Crystal	Symmetry	Method	Calculated electronic band gap [eV]
Y2ZrC2N	C2/m	BEEF-vdW	0.00